formula	case	method	remark	lowest-energy removal cost among the sites examined, any ligands taken off the surface [eV]
Ge(110), with one H on each top Ge atom, after replacing 8.8 H per nm² by Cl	removal of one surface atom as GeCl4(g), 1.36 nm² cell	RPBE//r²SCAN+rVV10	not checked against measurements; an upper bound	-0.87